Simulation summary

We ran hybrid DFT (HSE06) on C(O)-Ga(Al) in corundum (alumina) (charge -1, spin 1/2, about C1 symmetry, nucleus: Al with 5 O at 1.88 to 2.05 Å and 1 C at 1.89 Å, 1.89 Å from the atom with the most spin) (remark: the isotropic part lacks core polarization) and found that its ²⁷Al principal hyperfine constant Aii (smallest in magnitude) is -13.9 MHz, its ²⁷Al principal hyperfine constant Aii (middle in magnitude) is -22.6 MHz and its ²⁷Al principal hyperfine constant Aii (largest in magnitude) is -23.2 MHz.
When an Au(Al) center in aluminum nitride (charge +1, spin 3/2, about C3v symmetry, nucleus: Al with 4 N at 1.87 to 1.89 Å, 3.17 Å from the atom with the most spin, mean of 6 alike) is calculated with hybrid DFT (HSE06) (remark: the isotropic part lacks core polarization), the ²⁷Al principal hyperfine constant Aii (smallest in magnitude) is -2.83 MHz, the ²⁷Al principal hyperfine constant Aii (middle in magnitude) is -4.04 MHz and the ²⁷Al principal hyperfine constant Aii (largest in magnitude) is -4.29 MHz.